We ran PBEsol on Co_Sn× (6-fold site) in Co3Sn2 (R-3m) (30-atom cell) and found that its D(E) averaged from about 0.4 eV below to about 0.4 eV above EF is 1.297 states/eV per atom, its spin polarization near the Fermi level is -43.24 %, its total spin moment ms of the cell is 12.62 μB and its largest local spin magnetic moment μ_spin is 1.900 μB.